First-principles data

unsupported (112) nanosheet comprising 8 cationic layers of t-HfO2 (P42/nmc), O exchanged for NH on both surfaces at 1 per 36 Å² each, indexed to lattice parameters 3.6, 3.6 and 5.2 Å
functional: HSE06 on r2SCAN+rVV10 geometries
remark: this method missed its lab check; it may have no barrier to the lower form; sensitive to the arrangement of H; only metastable; the k-mesh can miss a band edge
ionization energy from the bulk VBM averaged over both surfaces: 7.16 eV

bare GaN (10-10) substrate, F atom (bonded to C; F-C 1.37 Å; one of 4 alike) of intact adsorbed hexafluorobutadiene, adsorption density 1.01 nm⁻²
functional: HSE06 ΔSCF on r2SCAN+rVV10 geometries
remark: not checked against measurements
F 1s CLS relative to the F atom bonded to C in gas-phase C4F6, d(F–C) 1.31 Å: -3.74 eV

first reaction intermediate in the scission of the Si–N linkage of SiF3–NHBH2 (modelling SiBN) by HF assisted by H3O⁺ in water, 3 further explicit waters, etchant at 1 mol/L, its parts already together, associative path; at this point: adduct
functional: ωB97M-V/SMD//B3LYP-D4
Si(central)–N(leaving) Wiberg index: 0.70
IAO charge on the central Si atom: 2.02 e
leaving N atom charge (IAO): -0.96 e

F on O's site in amorphous In-Ga-Zn oxide (In:Ga:Zn = 2:1:1), at an O site originally bonded to Zn at 1.97 Å, In at 2.16 Å, In at 2.18 Å, In at 2.26 Å
functional: HSE06 hybrid DFT
remark: a learned potential made the glass; not checked against measurements; one site in one model
Fermi level, counted upwards from the conduction band minimum, at which the ion takes two electrons and parts into a neutral O vacancy and a distant ion (charge +1): 0.81 eV

complex of Ni_Mo and a nearby H adatom in unsupported monolayer 2H-MoS2
functional: HSE06 hybrid DFT
preferred charge state when the Fermi level lies at the middle of the band gap: 0.00 e
upper limit of the stable charge-state range: 1 e
most negative stable charge state: -1 e

h-BN [P63/mmc], Mg on B's site next to Mg on B's site, at the measured lattice, charge 0
functional: r2SCAN meta-GGA
Bader charge of one N atom 2.7 Å from the defect center: -1.51 e
Bader charge of one B atom 3.2 Å from the defect center: 2.21 e
Bader charge of one B atom 3.4 Å from the defect center: 2.22 e
N Bader charge averaged over 2 atoms located 3.5 Å from the center of the defect: -2.26 e
Bader charge of one B atom 3.5 Å from the defect center: 2.21 e
Bader charge of one B atom 3.6 Å from the defect center: 2.19 e

hydrogen at an interstitial site near the junction of orthorhombic-phase Hf0.5Zr0.5O2(100) and amorphous SiO2, on the a-SiO2 side, 6.4 Å from interface 1, bonds: 1 O at charge +1, 1 Si at charge -1
functional: TASK
remark: one site in one model; its depth differs with its charge; the same calculation in HSE06 missed its lab check
thermodynamic transition level (+1/-1) with respect to the valence band maximum of orthorhombic Hf0.5Zr0.5O2: 3.62 eV

vitreous As2Se3, reaction As-Se + HCl → As-Cl + H-Se of one molecule with one As-Se bond, one scissile bond of 2.42 Å selected for a low-lying transition state, with 3 Se around the target As and 2 As around the leaving Se, whose other bond is at 105° to it
functional: rev-vdW-DF2 on r2SCAN+rVV10 geometries
remark: barely checked against measurements; a learned potential made the glass; probably about 0.2 eV too low, to judge by coupled cluster on molecules; the attacked bond doesn't fully break
E(TS) − E(free molecule) − E(empty glass): 0.12 eV
barrier height from the molecule's lowest-energy configuration adjacent to the bond: 0.54 eV

Si(100)-(2×1), with one OH and one H on each dimer, and every OH on the same side of the row, etch step (*Si)2(*SiH)Si(OH) + HBr(g) → (*Si)2SiBr(OH) + *SiH2 (HBr breaking the Si-Si dimer bond), 1.18 nm² cell
functional: RPBE//r2SCAN+rVV10
remark: not checked against measurements; a proton is already shared or passed in the adsorbed state; the surface is metastable, as it has a lower form
binding energy of the reactant on the surface before reaction (negative if bound): -0.08 eV

non-crystalline In-Ga oxide of metal composition In:Ga = 1:1, O atom (bonded to 1 In and 2 Ga; 1.92 Å from the defect) at an O vacancy holding two H (charge +2; as one H on metal and a hydroxyl; the missing O was bonded to 2 In and 2 Ga; nearest metals Ga at 2.0 Å, In at 2.3 Å, Ga at 2.3 Å, In at 3.0 Å and In at 3.3 Å)
functional: r2SCAN meta-GGA
remark: not checked against measurements; a learned potential made the glass; without the cell's charged background, about 0.2 eV higher per unit of positive charge; with the core hole its sign may differ
O 1s binding energy shift in the initial-state approximation, relative to the O mean in the pristine film: 0.02 eV
initial-state O 1s core-level binding energy shift relative to the same atom in the defect-free structure: 0.34 eV

B in fcc Au at the Σ = 11 symmetric tilt boundary, GB plane (113), rotation axis [1-10], most stable interstitial site, solute coverage of 1 atom per 0.71 nm²
functional: r2SCAN meta-GGA
remark: this method missed its lab check
energy change on moving the solute from an interstitial site in bulk Au to the segregation site: -0.41 eV

bare (111)-oriented aluminum surface, ordered monolayer of the phosphonic acid C12H27O3P (R-PO(OH)2 → RPO3H* + ½ H2, R = dodecyl), 3.63 molecules/nm², 1 per cell
functional: rev-vdW-DF2
remark: not checked against measurements; a thicker slab binds a little more weakly
energy of reaction per attached molecule starting from the unfunctionalised substrate and the gas (negative if downhill): -3.45 eV
monolayer formation energy per unit area from the uncoated surface and the gas (negative if favourable): -12.5 eV/nm²